At the r2SCAN level, LiTiWSbO8 (space group P-421m) shows a calculated density of 6.15 g/cm^3, a formation energy ΔE_cp relative to the most competing phases of 16 meV/atom and an atomization energy per atom of 5.65 eV atom⁻¹.